magnesia, Ti_Mg-N_O complex, charge 0, spin 1/2, about C4v symmetry, nucleus: Mg with 5 O at 2.09 to 2.14 Å and 1 N at 2.12 Å, 2.91 Å from the atom with the most spin, mean of 4 alike by r²SCAN on HSE06 geometries (remark: the isotropic part lacks core polarization) → A_iso(²⁵Mg) 0.48 MHz, axial component b of the ²⁵Mg hyperfine tensor (A_∥ = A_iso + 2b) -0.17 MHz